{"compound": "amorphous In-Ga-Zn oxide (In:Ga:Zn = 1:3:2)", "system": "In atom (neighbours O at 2.03, 2.08, 2.10, 2.19 and 2.40 Å; nearest metal Ga at 2.93 Å), defect-free, quenched sample 1", "method": "r2SCAN ΔSCF", "remark": "not checked against measurements; a learned potential made the glass", "core-level In 3d binding-energy shift (relative to its element's mean in the defect-free film) [eV]": -0.11}
{"compound": "amorphous InGaZnO4 of low density (5.24 g/cm³)", "system": "In atom (neighbours O at 2.04, 2.17, 2.20 and 2.42 Å; H at 1.79 Å; nearest metal Zn at 3.03 Å; 1.79 Å from the defect) at interstitial H (charge -1; as H on metal; nearest metals In at 1.8 Å, In at 2.8 Å, Ga at 3.0 Å, Zn at 3.2 Å and In at 3.3 Å)", "method": "r2SCAN ΔSCF", "remark": "not checked against measurements; a learned potential made the glass; usually not the lowest form at this charge; includes a lasting rearrangement of the glass; without the cell's charged background, about 0.2 eV higher per unit of positive charge", "core-level In 3d binding-energy shift (relative to its element's mean in the defect-free film) [eV]": -0.34}
{"compound": "a-In–Ga–Zn–O with cation ratio In:Ga:Zn = 3:1:1", "system": "In atom (neighbours O at 2.06, 2.17, 2.20 and 2.44 Å; H at 1.75 Å; nearest metal Zn at 3.07 Å; 1.75 Å from the defect) at an O vacancy holding two H (charge 0; as two H on metals; the missing O was bonded to 1 In and 3 Zn; nearest metals Zn at 1.9 Å, Zn at 2.1 Å, In at 2.1 Å, Zn at 2.8 Å and Zn at 3.3 Å)", "method": "HSE06 ΔSCF on r2SCAN geometries", "remark": "not checked against measurements; a learned potential made the glass", "core-level In 3d binding-energy shift (relative to its element's mean in the defect-free film) [eV]": 0.25}
{"compound": "a-In–Ga–Zn–O with cation ratio In:Ga:Zn = 4:2:3", "system": "In atom (neighbours O at 2.12, 2.19, 2.21, 2.24 and 2.30 Å; H at 1.83 Å; nearest metal Ga at 3.14 Å; 1.83 Å from the defect) at interstitial H (charge -1; as H on metal; nearest metals In at 1.8 Å, In at 2.1 Å, Zn at 2.5 Å, Ga at 2.5 Å and Zn at 3.2 Å)", "method": "LAK ΔSCF on r2SCAN geometries", "remark": "not checked against measurements; a learned potential made the glass; usually not the lowest form at this charge; without the cell's charged background, about 0.2 eV higher per unit of positive charge", "core-level In 3d binding-energy shift (relative to its element's mean in the defect-free film) [eV]": -0.28}